First-principles data

| compound | space group | system | functional | remark | static dielectric constant |
|---|---|---|---|---|---|
| pyrite PtN2 | - | uniaxially strained by +1.5% along [001] | GGA-PBEsol | - | 20 |
| YNaS2 | R-3m, no. 166 | - | GGA-PBEsol | - | 13 |
| ordered Mg0.2Zn0.8S0.2Se0.8 | R3m, no. 160 | external pressure of 4.5 GPa | r²SCAN | - | 8 |
| AgBa2LiBr6 | R3, no. 146 | - | r²SCAN | - | 9 |
| B2PAs | P-4m2, no. 115 | external pressure of 4 GPa | SOGGA11 | doubtful | 10 |
| ZrGe2O6 | Cm, no. 8 | - | r²SCAN | - | 43 |
| Ca3GeF2 | Cmcm, no. 63 | using the Ca3SnF2 cell parameters | r²SCAN | doubtful | 31 |
| BaSrTaNbO7 | P1 | - | r²SCAN | - | 14 |
| ZnO2 | Pa-3 | -0.5% biaxial strain in the (110) plane | r²SCAN | - | 10 |
| Na2CaSiSTe3 | Cm, no. 8 | using the CaAg2SiSTe3 cell parameters | GGA-PBEsol | - | 13 |
| Ba2BiTaO6 | C2/m | - | r²SCAN | - | 107 |
| IrCdLiH6 | F-43m, no. 216 | - | N12 | - | 22 |
| AgRbC2 | P4/mmm, no. 123 | - | r²SCAN | - | 6 |
| ordered Al2Ge0.5Sn0.5O5 | Amm2, no. 38 | - | r²SCAN | - | 14 |
| Rb2H2Te | C2/c, no. 15 | biaxially strained by -0.8% in the (100) plane | r²SCAN | - | 6 |
| ordered Cs0.5K0.5BiO2 | C2, no. 5 | - | r²SCAN | - | 15 |